Simulation summary

P at the Σ13 (510)[001] symmetric tilt grain boundary in fcc Cu, one solute atom per 0.98 nm²; r2SCAN meta-GGA (remark: only its sign was checked against measurements); Rice-Wang change in work of separation per solute atom, solute left in its as-cleaved position (negative if embrittling) -0.77 eV; Δ(2γ_int), solute left at its as-cleaved site -0.13 J/m^2
Ca at the bcc Mo Σ5 (210)[001] symmetric tilt GB, A = 0.89 nm² per solute; r2SCAN meta-GGA (remark: only its sign was checked against measurements); free-surface minus interface segregation energy per solute atom (Rice-Wang, negative = embrittling), with the most stable site on either fracture surface -3.20 eV; change in ideal work of separation per area, solute in its most stable free-surface site on either side -0.58 J/m^2